Computed values

Formula & Symmetry & System & Functional & Remark & Mean electron mass [electron masses] \\
\hline
Ba2LaNbO6 & C2/m & - & PBEsol & - & 0.78 \\
LiOH & P4/nmm & +2% biaxial strain in the (001) plane & r2SCAN+D4 & - & 0.66 \\
Ge4S2SeTe & Pm & +2% biaxial strain in the (001) plane & PBE & - & 0.25 \\
KLaMg2O4 & P4/mmm & -3% biaxial strain in the (001) plane & PBEsol & - & 0.36 \\
Ba2TiSnO6 & P4/mmm & -3% biaxial strain in the (110) plane, other dimensions held & PBE & doubtful & 0.68 \\
Ba5As3H & P6_3/mcm & - & PBEsol & doubtful & 0.27 \\
Ge3Sc2Se3Te3 & C2/m & - & PBE & doubtful: the gap is so narrow that the bands may be inverted & 0.60 \\
YInGa2O6 & R3 & - & PBE & - & 0.27 \\
Ba2AgSb & Fm-3m & +1% biaxial strain in the (110) plane & r2SCAN & - & 0.17 \\
Ba3HfTi2O9 & Pmm2 & -1.2% biaxial strain in the (100) plane & PBE & - & 0.84 \\
Ag2PbGeSe4 & I-4 & +2% uniaxial strain along [110] & PBE & doubtful & 0.44 \\
K2SnWO6 & Fm-3m & - & PBEsol & - & 0.34 \\